{"compound": "Tl3Ac2ScSe6", "space_group": "C2/m", "method": "r2SCAN+rVV10", "mean atoms-in-molecules (AIM) charge on Tl [e]": 0.55, "mean atoms-in-molecules (AIM) charge on Sc [e]": 1.82, "mean atoms-in-molecules (AIM) charge on Ac [e]": 1.98, "mean atoms-in-molecules (AIM) charge on Se [e]": -1.24}
{"compound": "Ag3BS4", "space_group": "Pmn21", "method": "r2SCAN", "mean atoms-in-molecules (AIM) charge on Ag [e]": 0.49, "mean atoms-in-molecules (AIM) charge on B [e]": 1.67, "mean atoms-in-molecules (AIM) charge on S [e]": -0.78}
{"compound": "Nd2Cu(SO4)2(TeO3)2", "space_group": "P-1", "method": "r2SCAN+U", "mean atoms-in-molecules (AIM) charge on Nd [e]": 2.35, "mean atoms-in-molecules (AIM) charge on Cu [e]": 1.27, "mean atoms-in-molecules (AIM) charge on Te [e]": 2.42, "mean atoms-in-molecules (AIM) charge on S [e]": 4.08, "mean atoms-in-molecules (AIM) charge on O [e]": -1.36}
{"compound": "La2Au5Sn3", "space_group": "C2/c", "method": "r2SCAN", "mean atoms-in-molecules (AIM) charge on La [e]": 1.67, "mean atoms-in-molecules (AIM) charge on Au [e]": -0.88, "mean atoms-in-molecules (AIM) charge on Sn [e]": 0.35}
{"compound": "Sc3Hf4Zr2", "space_group": "P-1", "method": "r2SCAN", "mean atoms-in-molecules (AIM) charge on Sc [e]": 1.15, "mean atoms-in-molecules (AIM) charge on Hf [e]": -0.77, "mean atoms-in-molecules (AIM) charge on Zr [e]": -0.18}
{"compound": "BiHgO2Br", "space_group": "P21/m", "method": "r2SCAN+rVV10", "mean atoms-in-molecules (AIM) charge on Bi [e]": 1.85, "mean atoms-in-molecules (AIM) charge on Hg [e]": 0.98, "mean atoms-in-molecules (AIM) charge on O [e]": -1.15, "mean atoms-in-molecules (AIM) charge on Br [e]": -0.53}
{"compound": "Sc6Fe2Ga", "space_group": "Immm", "method": "r2SCAN", "mean atoms-in-molecules (AIM) charge on Sc [e]": 1.14, "mean atoms-in-molecules (AIM) charge on Fe [e]": -2.20, "mean atoms-in-molecules (AIM) charge on Ga [e]": -2.44}
{"compound": "PbIrCl6", "space_group": "P-1", "method": "r2SCAN+rVV10", "mean atoms-in-molecules (AIM) charge on Pb [e]": 1.36, "mean atoms-in-molecules (AIM) charge on Ir [e]": 1.23, "mean atoms-in-molecules (AIM) charge on Cl [e]": -0.43}